A Cl atom (in Cl4W; bonded to W) of the adsorbed product of the step WCl5 → WCl4* + Cl* on pristine Co(0001) (coverage 1.19 per nm²) was studied in r2SCAN+rVV10 (remark: the program warned about the relaxation's electronic state; the product may have lower forms), where its bond length Cl-W equals 2.29 Å and its height above the adsorbate-free surface's top heavy atom equals 3.3 Å.

Within r2SCAN+rVV10, a Cl atom (bonded to W, and to Ni of the surface; one of 2 alike) of intact adsorbed WCl5 on clean NiSi(010) (Pnma setting, b the shortest axis) (coverage 0.89 per nm²) (remark: the thin slab distorts; the surface is metastable, as it has a lower form; at best metastable, as a reacted form is lower) is found to have a bond length Cl-W of 2.61 Å, a bond length Cl-Ni (to the surface) of 2.37 Å and a height above the adsorbate-free surface's top heavy atom of 2.0 Å.